Simulation summary

- BN (F-43m), Be on B's site next to C on N's site, charge -1, spin 1/2, about C3v symmetry, nucleus: Be with 3 N at 1.63 Å and 1 C at 1.82 Å, part of the defect, 1.82 Å from the atom with the most spin: DD-PBE0 on HSE06 geometries isotropic ⁹Be hyperfine coupling a -15.2 MHz, axial ⁹Be hyperfine coupling b (A∥ = a + 2b) -4.55 MHz, quadrupole coupling eQVzz/h of ⁹Be 1.17 MHz, net spin on the atom (in its Voronoi cell) 0.146 electrons
- 4H-carborundum (P63mc), Be incorporated on the Si sublattice, 4H polytype, charge 0, spin 1, on the hexagonal site of Si, about Cs symmetry, nucleus: Be with 3 C at 1.77 to 2.06 Å, part of the defect, 2.06 Å from the atom with the most spin: PBEsol on HSE06 geometries isotropic ⁹Be hyperfine coupling a 1.30 MHz, axial ⁹Be hyperfine coupling b (A∥ = a + 2b) 0.52 MHz, quadrupole coupling eQVzz/h of ⁹Be -1.08 MHz, net spin on the atom (in its Voronoi cell) 0.093 electrons